Formula & System & Theory & Remark & Energy barrier for the domain wall to step through the defect in the easier direction [eV] & Barrier to the wall stepping through the defect in the less favorable direction [eV] & Maximum cumulative energy rise as the domain wall passes the defect, easier direction [eV] & Overall energy barrier for the domain wall to pass the defect, harder direction [eV] \\
\hline
Al_Hf–V_O pair at the 180° (010) DW in polar o-phase HfO₂ (Pca2_1) & defect complex of charge +1 at (0, 0, 0) and (0.25, -0.25, -0.25) in the paraelectric parent cell, 3-coordinated O site, one per 53 Å² of wall, tetragonal pattern unreversed, polar layers unshifted, oxygen staying within its cation tetrahedron as the wall advances & r2SCAN on r2SCAN+rVV10 geometries & not checked against measurements; uncorrected for its images' field, which can attract the wall & 0.078 & 0.089 & 0.543 & 0.683 \\
substitutional H_O defect at the (010) 180° domain wall of Pca2_1 HfO₂ & 4-coordinate O site, defect at (0.25, 0.25, 0.25) of the nonpolar prototype cell, charge state +1, one per 53 Å² of a Pbca-type wall that reverses the tetragonal pattern, keeps polar-layer registry and moves with O crossing the cation plane & PBEsol on r2SCAN+rVV10 geometries & not checked against measurements; uncorrected for its images' field, which can attract the wall & 0.967 & 0.989 & 1.009 & 1.009 \\